We ran PET-OMat-S (machine-learned potential) on Cd<sub>2</sub>HgZnSe<sub>4</sub> (Pm) and found that its energy relative to the Amm2 order is -1.953 meV/atom.